Simulation summary

Calculations on near-interfacial V_In in an amorphous HfO2/In2O3 bilayer, both layers amorphous (within non-crystalline In2O3, 3.0 Å from interface no. 1) with r2SCAN (remark: one site in one model; a metastable level in HSE06; the glass itself may hold the carrier; includes a wider rearrangement of the stack; the same calculation in HSE06 missed its lab check) yield a (+1/0) charge transition level above the a-In2O3 VBM of 0.75 eV, a (0/-1) charge transition level above the a-In2O3 VBM of 0.68 eV and a (-2/-3) charge transition level above the a-In2O3 VBM of 0.40 eV.